Computed values

HfO2/SiO2 on Si(110), Si dangling bond (backed by three Si, a centre of the Pb family) near the interface, 0.8 Å into the Si from interface 4, the lower (110) face of Si against SiO2, total charge 0, reaction: Si• + H2 → Si-H + H
functional: r²SCAN + transition-state theory with a kT/h prefactor
remark: one path at one site in one model; the released atom ends up bonded, not free; the same calculation in HSE06 missed its lab check
log10(k_f/s⁻¹) with zero-point energy correction at 125 °C: 7.2
log10(k_f/s⁻¹) with zero-point energy correction at 400 °C: 9.8
zero-point-corrected log10 of the reverse reaction rate in s⁻¹ at 125 °C: 7.9
zero-point-corrected log10 of the reverse reaction rate in s⁻¹ at 400 °C: 10.2

O vacancy near the nitrided SiO2/4H-SiC interface (polar faces), 5.6 Å into the amorphous SiO2 from interface 1, the Si face, (0001), of 4H-SiC against nitrided SiO2, total charge +1, reaction: Si-H-Si → Si-Si + H on a nearby anion
functional: HISS + transition-state theory with a kT/h prefactor
remark: one path at one site in one model; not checked against measurements
log10(k_f/s⁻¹) with zero-point energy correction at 125 °C: -21.6
log10(k_f/s⁻¹) with zero-point energy correction at 400 °C: -7.2
zero-point-corrected log10 of the reverse reaction rate in s⁻¹ at 125 °C: -13.2
zero-point-corrected log10 of the reverse reaction rate in s⁻¹ at 400 °C: -2.3